DFT results

[HISS] rock salt mercuric sulfide: computed VBM–CBM gap = 0.00 eV [measured: HgS (cinnabar (alpha), P3121): band gap = 2.1 eV (direct)]
[SevenNet-0 (machine-learned potential)] Si4C3Ge (space group Pmm2), at 12 GPa: frequency of the lowest Γ-point optical mode (negative values denote imaginary frequencies) = 102.1 cm-1
[TM] ordered Rb0.5K0.5NaSe (space group P4mm): computed min. direct gap = 2.185 eV
[LDA] GeSb2Se2Te2 (space group R-3m), (10-10) in-plane biaxial strain of -2%: mean density of states in a window of roughly ±0.2 eV centred on E_F = 0.187 states/eV per atom, strain energy per atom = 6.468 meV per atom, ⟨σ_∥⟩ (tension positive) = -1.700 GPa
[HSE06] Cu2ZnSnS2TeSe (space group Cm): ΔE_f = -0.48 eV per atom
[PBEsol] Sr3Ca3GeS8 (space group R-3m): elastic tensor component C13 = 34.30 GPa, elastic tensor component C33 = 93.07 GPa, elastic tensor component C44 = 38.36 GPa, Poisson's ratio from the Hill-averaged bulk and shear moduli = 0.244, polycrystalline longitudinal sound velocity = 5.510 km s⁻¹, transverse elastic wave velocity in the polycrystal = 3.208 km s⁻¹
[PBEsol] palladium ditelluride (PdTe2) (space group P-3m1), uniaxial strain ∥ [11-20]: -1% (remark: without LO-TO splitting): ω_max(Γ) = 186 cm-1
[DD-PBE0] Hf2CN4 (space group P-3m1), uniaxial ε_[0001] = +2%, ε_⊥ = 0: computed VBM–CBM gap = 3.52 eV
[optB88-vdW] zirconium monotelluride (ZrTe) (space group P4/nmm), (001) in-plane biaxial strain of -2.4%: frequency of the lowest Γ-point optical mode (negative values denote imaginary frequencies) = 73.05 cm-1
[HSE06] CuZnAs (space group P63mc): volume = 18.2 Å^3/atom
[PET-OMat-S (machine-learned potential)] YInSc2Te2 (space group P4mm) (remark: doubtful: the cell is unstable against strain in DFT): elastic tensor component C11 = 55.43 GPa, elastic tensor component C12 = 66.10 GPa, elastic tensor component C13 = 31.44 GPa, elastic tensor component C33 = 82.00 GPa, elastic tensor component C44 = -203.0 GPa
[PBEsol] CuAu-ordered GaAlN2 (space group P-4m2), +2.25% shear strain between [100] and [001]: strain energy per atom = 2.800 meV per atom, τ = 3.645 GPa
[r2SCAN] YFeB2O6 (space group R-3) (remark: not the ground state): largest atomic spin magnetic moment = 4.137 μ_B
[r2SCAN] Ca10CuAg (space group I4/mmm), (110) in-plane biaxial strain of +1.2%: out-of-plane strain ε_⊥ for the (110) orientation = -0.592 %
[r2SCAN0] Cs2KInCl6 (space group Fm-3m): volume = 32.7 Å^3/atom
[PBEsol] LiLu2RuO6 (space group P21/c), uniaxial strain ∥ [010]: -1.6%: frequency of the lowest Γ-point optical mode (negative values denote imaginary frequencies) = 55.58 cm-1